Calculated properties

formula & symmetry & system & functional & remark & result \\
\hline
zinc blende GaN co-doped with 8.33% Sr and 8.33% Si on the cation sites & - & stress-free, one quasi-random Ga40Sr4Si4N48 cell & r2SCAN meta-GGA & not checked against measurements & ΔE vs. wurtzite (B4) -3.7 meV per formula unit \\
O interstitial near the interface between Al2O3 and Ga-terminated GaAs(001) & - & 0.7 Å into the GaAs from interface 2, the lower cation-terminated (001) face of GaAs against Al2O3, bonded to 4 Al at charge 0, bonded to 2 Al at charge -2, Fermi level at the VBM of GaAs, against O2 molecules & HSE06 hybrid DFT & one site in one model; the defect moves or rebonds away from this site; not checked against measurements & E_f (q = 0) -1.62 eV \\
cubic In1 P1 & F-43m & Li_i at the P core of the Lomer edge dislocation, Burgers vector 1/2⟨110⟩, line along ⟨110⟩, glide plane (001), core structure: 5/7 ring, one defect per 16.7 Å of line & dielectric-dependent r2SCAN hybrid on r2SCAN geometries & the same calculation in r2SCAN missed its lab check in Si; may be much too strong, as the cell's other dislocations add to the shear; only the best place tried, as it's hardly bound or is repelled; includes the potential of a charged line, which depends on the cell; the crystal between the cell's cores is strongly sheared & E_b to the dislocation (q = +1, E_b > 0 attractive) -0.02 eV \\
cubic BAs & F-43m & interstitial Ta, in the lowest form on its migration path & HSE06 hybrid DFT & a rival form or path lies close; not checked against measurements & relaxation volume in charge state 0 23.1 Å^3 \\
β-Si3N4(0001) surface with 6.0 Cl atoms and 6.0 NH groups per nm² & - & etch step (*N)2SiCl2 + HF(g) → (*N)SiCl2F + *NH (HF breaking the Si-N back bond; once the site has reacted with 1 HCl; the site also has a dative bond to *NH2), 1.50 nm² cell & transition-state theory on r2SCAN+rVV10 & this method missed its lab check on barriers; a barrierless path may exist; includes the relief of any strain from the step before & log10(r/s⁻¹) for barrier crossing per vacant site from the gas at 1 Torr and 25 °C -4.7; log10(r/s⁻¹) for barrier crossing per vacant site from the gas at 1 Torr and 250 °C -1.8; log10(r/s⁻¹) for barrier crossing per vacant site from the gas at 1 Torr and 600 °C -0.2 \\
diamond (C) & - & Al-Mg pair (Al_C–Mg_C), charge +1, spin 1, about C3v symmetry, nucleus: C with 4 C at 1.54 to 1.55 Å, 2.52 Å from the atom with the most spin, mean of 3 alike & r2SCAN on HSE06 geometries & in a test radical the isotropic part was over 25% off the all-electron value & A_iso(¹³C) 3.25 MHz; ¹³C anisotropic hyperfine parameter b (A∥ = a + 2b) -0.62 MHz \\
In1 Sb1 & - & Ni interstitial & DD-RSH-CAM & - & shortest Ni–Sb separation, defect charge +2 2.79 Å; shortest Ni–Sb separation, defect charge +1 2.70 Å \\
surface reaction CH2NH2* → CH2* + NH2* on θ-phase CuAl2(101) (Al/Cu termination) & - & - & rev-vdW-DF2 & - & C-N bond length in the transition state (breaking bond) 2.32 Å; absolute value of the transition-state imaginary frequency, frozen slab 258 cm-1; net Bader charge of the adsorbate at the transition state -1.04 e; ΔZPE‡ (forward) -0.17 eV \\
4H-SiC & P63mc & N on C's site next to Ti on Si's site, 4H polytype, charge 0, spin 1/2, on the hexagonal site of C and the quasi-cubic site of Si, about Cs symmetry, nucleus: C with 3 Si at 1.83 to 1.85 Å and 1 Ti at 2.02 Å, 2.02 Å from the atom with the most spin, mean of 2 alike & HSE06 hybrid DFT & - & A_iso(¹³C) -10.1 MHz; ¹³C anisotropic hyperfine parameter b (A∥ = a + 2b) 0.60 MHz; net spin within the atom's Voronoi cell -0.002 electrons; l = 0 projected spin population in the atom's PAW sphere -0.002 electrons; integrated p spin density inside the atomic PAW sphere -0.011 electrons \\
Mg+Ge co-substituted rocksalt AlN (cation-site fractions: 4.17% Mg, 4.17% Ge) & - & stress-free, one quasi-random Al44Mg2Ge2N48 cell & r2SCAN+rVV10 & this method missed its lab check & ΔE vs. wurtzite (B4) 322.1 meV per formula unit \\
O out-diffusion at the Si/Ti-terminated C54-TiSi2(131) surface & - & axes a < b < c, the most weakly bound atom of an adsorbed layer of 5.4 O atoms/nm² (4 per cell), with the others left on the surface, from its most stable site 2.15 to 4.3 Å deep to that up to 2.15 Å deep & BEEF-vdW on rescaled rev-vdW-DF2 geometries & not checked against measurements & effective barrier for the overall process, ZPE not included 0.05 eV \\
α-cristobalite SiO2(101) with 4.9 Q³ silanols/nm² & - & N atom (in C6H20N4Ta; bonded to 2 H and Ta; accepting an H bond from O) of the adsorbed product of the step O-Ta(NMe2)4* + NH3 → O-Ta(NH2)(NMe2)3* + HNMe2 (earlier: Ta(NMe2)5 binds at O-H and loses NMe2 as HNMe2), coverage 0.61 per nm² & r2SCAN+rVV10 & the product may have lower forms & bond distance R(N–H) 1.01 Å; bond distance R(N–Ta) 2.03 Å; H···A distance as acceptor A in O–H···A 1.77 Å; height along the surface normal, measured from the adsorbate-free slab's topmost heavy atom 1.3 Å \\
a single Sb adatom at a close-packed step of Au(100) & - & - & r2SCAN+rVV10 & not checked against measurements & adsorption energy at the step foot, relative to the free atom (negative = bound) -3.773 eV \\
an extra Sn atom in porous organosilicate glass (SiCOH) with two methyl groups to three Si & - & charge 0, mean over cells' lowest sites & PBEsol on r2SCAN geometries & not checked against measurements; the glass is a bond-switching model & solution energy referenced to bulk Sn 2.31 eV; E_sol (ref. free Sn atom) -1.26 eV \\
aluminum and yttrium co-doped monoclinic HfO2 (P21/c) on 3.12% and 3.12% of cation sites respectively, with 1.56% of O sites vacant for charge compensation & - & stress-free, one quasi-random Hf30AlYO63 cell & r2SCAN meta-GGA & not checked against measurements & orientationally averaged ε_∞ 4.48 \\
m-HfO2 & - & Ca-W pair (Ca_Hf–W_Hf), charge -2, spin 1, about C1 symmetry, nucleus: Hf with 7 O at 2.04 to 2.24 Å, 3.4 Å from the atom with the most spin & DD-PBE0 on HSE06 geometries & hardly checked against measurements for such a metal; the isotropic part lacks core polarization & isotropic component of the ¹⁷⁷Hf hyperfine tensor 8.34 MHz; dipolar ¹⁷⁷Hf hyperfine coupling constant T (A∥ = a_iso + 2T) 0.25 MHz \\
a-In–Ga–Zn–O with cation ratio In:Ga:Zn = 2:1:1 & - & In atom (neighbours O at 2.02, 2.07, 2.08 and 2.27 Å; H at 2.44 Å; nearest metal Zn at 2.97 Å; 2.26 Å from the defect) at an O vacancy with one H 2.0 Å away (charge 0; as H on metal; the missing O was bonded to 1 In, 1 Ga and 1 Zn; the metals nearest to the vacant site are Ga at 1.7 Å, In at 2.3 Å, Zn at 2.6 Å, Zn at 2.9 Å and Ga at 3.4 Å) & LAK on r2SCAN geometries & a learned potential made the glass; this form is never the stable one in HSE06 & site-projected s spin magnetisation (PAW sphere) 0.001 electrons; p component of the local spin magnetization in the PAW sphere 0.011 electrons; n_d↑ − n_d↓ in the atom's PAW sphere 0.009 electrons \\
gaseous AuCl(CNMe) & - & name: chloro(methyl isocyanide)gold & binary-encounter-Bethe (BEB) theory on G0W0 levels//ωB97X-D3(BJ) & not checked against measurements & 70 eV total electron ionisation (EI) cross-section 16.9 Å²; 100 eV total electron ionisation (EI) cross-section 16.5 Å²; 200 eV total electron ionisation (EI) cross-section 13.2 Å²; 500 eV total electron ionisation (EI) cross-section 7.84 Å²; 1000 eV total electron ionisation (EI) cross-section 4.77 Å² \\
(-111)-oriented monoclinic ZrO2 after surface hydroxylation (4.5 × 10¹⁴ OH/cm² in bridging sites) & - & O atom (in C9H17N2O3Zr; bonded to C and O, and to Zr of the surface) of the adsorbed product of the step O-Zr(C5H5)(NMe2)2* + O3 → O-Zr(C5H5)(NMe2)(NMeCH2-OOOH)* (earlier: ZrCp(NMe2)3 binds at O-H and loses NMe2 as HNMe2), coverage 0.75 per nm² & r2SCAN on r2SCAN+rVV10 geometries & the product may have lower forms; less sure, as electrons probably drifted into a level that the hole pulls down & Bader atomic charge q(O) in the core-hole final state, hole charge counted -0.41 e; Bader electrons gained by the adsorbate upon core-hole creation (overestimates the charge transfer) 0.25 \\
amorphous indium gallium oxide with an atomic In:Ga ratio of 1:2 & - & Ga atom (bonded to 4 O; 3.52 Å from the defect) at interstitial H (charge +1; as a hydroxyl; nearest metals Ga at 2.4 Å, In at 2.6 Å, In at 2.7 Å, In at 3.0 Å and Ga at 3.1 Å) & r2SCAN meta-GGA & not checked against measurements; a learned potential made the glass; without the cell's charged background, about 0.2 eV higher per unit of positive charge; with the core hole its sign may differ & initial-state gallium 1s core-electron binding energy minus its mean value in the film without defects 0.57 eV; initial-state gallium 1s core-electron binding energy minus that of the same atom without the defect 0.10 eV \\
hydroxylated (111)-oriented slab of bixbyite In2O3 with 3.4 bridged OH groups per nm² & - & Si atom (in Cl5Si2; bonded to 2 Cl and Si, and to 2 O of the surface) of the adsorbed product of the step O-H* + Si2Cl6 → O-Si(SiCl3)Cl2* + HCl (SiCl3 = trichlorosilyl), coverage 0.56 per nm² & r2SCAN on r2SCAN+rVV10 geometries & the product may have lower forms & atoms-in-molecules (AIM) charge on Si in the ground state 2.63 e; Bader atomic charge q(Si) in the core-hole final state, hole charge counted 1.78 e; Bader electrons gained by the adsorbate upon core-hole creation (overestimates the charge transfer) 0.41 \\
thermal ALD of Mo on Mo(111) using MoOCl4 and SiH4 & - & doses: 10 Pa for 2 s then 100 Pa for 10 s, with 5 s purges & a mean-field microkinetic model on optB88-vdW//rev-vdW-DF2 (worse than guessing on published processes) & this model missed its lab check; some by-products' volatility is assumed; self-limited growth, with solid MoSi2 favoured & net growth per cycle (GPC) of Mo at 200 °C 1.0 atoms/nm² \\
GaN (P63mc) with Bi on 2.78% of the N sites (1.2×10²¹ cm⁻³) & - & periodic array of neutral dopants, at the undoped r2SCAN lattice, no spin-orbit coupling & r2SCAN meta-GGA & not checked against measurements & calculated E_g (undoped host) 2.327 eV \\
SrTiO3 in the cubic Pm-3m structure with 6.25% of the Ti atoms replaced by Mo (1.0×10²¹ cm⁻³) & - & periodic array of neutral dopants, at the undoped r2SCAN lattice, site symmetry m-3m, no spin-orbit coupling & TASK on r2SCAN geometries & not checked against measurements; another form is close in energy, and other methods may prefer it; its carriers are neither clearly free nor bound & calculated majority-channel Mo d gap-level centroid, E − E_VBM 2.40 eV; calculated bottom of the Mo d level in the majority-spin channel within the bandgap, relative to the valence band maximum 2.16 eV; calculated upper edge of the majority-spin molybdenum d level in the band gap above the valence-band maximum 2.59 eV; filling of the majority-spin Mo d level in the gap 64 %; localization on Mo of the majority-spin Mo d level in the gap 56 % \\
oxidation of Ge(OH)2F–SiH3 (SiGe model cluster) at the Ge–Si bond by CH3COOOH(aq) & - & 3 further explicit waters, etchant at 1 mol/L, multistep oxidation & PBE0-D3(BJ)/SMD//B3LYP-D4 & this method missed its lab check; the change with temperature is unreliable; ωB97M-V's barriers for Ge and SiGe are far above those from measured etch rates & log10 of the per-bond transition state theory rate in s⁻¹ at 80 °C in 1 M etchant 2.2 \\
Hf1 O4 Zr1 & Pc & C-W pair (C_O–W_Hf), polar orthorhombic phase, Hf and Zr in alternate (001) planes, charge +1, spin 1/2, on the O site with 2 Hf and 1 Zr at a mean 2.11 Å, about C1 symmetry, nucleus: O with 1 Hf at 2.14 Å, 2 Zr at 2.17 to 2.30 Å, 1 W at 2.18 Å and 1 O at 2.44 Å, 2.59 Å from the atom with the most spin & r2SCAN on HSE06 geometries & this charge is never the stable one & oxygen-17 quadrupole coupling constant (QCC) -3.43 MHz; net spin within the atom's Voronoi cell 0.072 electrons \\
CH3OH adsorbed on Si-terminated ZrSi2(021) (axes c < a < b) & - & - & detailed balance with unit sticking on optB88-vdW//rev-vdW-DF2 & the same calculation in rev-vdW-DF2 missed its lab check on binding energies & log10 k_des (s⁻¹) at 200 °C 8.6; log10 k_des (s⁻¹) at 300 °C 9.8; log10 k_des (s⁻¹) at 400 °C 10.7 \\
the gas-phase oxidative addition Ru(cod)(CO)2 + SiH2Cl2 → Ru(SiH2Cl)(cod)Cl(CO)2 & - & cod: 1,5-cyclooctadiene & ωB97X-D3(BJ) & - & Hirshfeld atomic charge on ruthenium in reactant 1 0.24 e; separation between the Si and Cl atoms of the second reactant's reacting bond 2.04 Å; MBO of the reacting Si–Cl bond in reactant 2 1.18; q_Hirshfeld(Si) in reactant 2 0.35 e \\
amorphous-phase ZrF4 & - & reaction Zr(hfac)3* + F* + Hhfac(g) → Zr(hfac)4* + HF(g) at a top Zr atom (originally bonded to 6 F), 1.39 nm² cell & ωB97M-V//r2SCAN+rVV10 & not checked against measurements; a state may be metastable; crowded by its periodic images; one site of one small amorphous model & reaction energy of the ligand's uptake 1.03 eV \\
amorphous indium gallium oxide with an atomic In:Ga ratio of 2:1 & - & Ga atom (bonded to 5 O; 2.85 Å from the defect) at interstitial H (charge -1; as H on metal; nearest metals Ga at 1.7 Å, In at 2.2 Å, In at 2.8 Å, Ga at 2.9 Å and Ga at 3.1 Å) & LAK on r2SCAN geometries & such values missed their lab check; a learned potential made the glass; the structure isn't a minimum in HSE06; usually not the lowest form at this charge & C_Q(⁷¹Ga) 21.0 MHz \\
anatase TiO2 & I4_1/amd & diffusion of interstitial Au, path: the lowest for long-range travel, charge +3 & r2SCAN meta-GGA & not checked against measurements & lowest principal component of the activation elastic dipole tensor, transition state minus the orientation average of the ground state (positive if the crystal expands) -5.5 eV; middle eigenvalue of ΔP = P_saddle − ⟨P_ground state⟩, with ⟨ ⟩ the average over orientations (positive for lattice expansion) 4.1 eV; ΔP_max, largest principal elastic dipole of the transition state after subtracting the orientation-averaged ground-state dipole (positive for dilatation of the crystal) 10.4 eV \\
NH3* dissociation into NH2* + H* on the Ru(10-15) surface at an acac coverage of 1.8 nm⁻² & - & 1.69 nm² cell, acac: acetylacetonate & r2SCAN+rVV10//rev-vdW-DF2 & not checked against measurements & ΔE of reaction with adsorbates at infinite separation -0.43 eV \\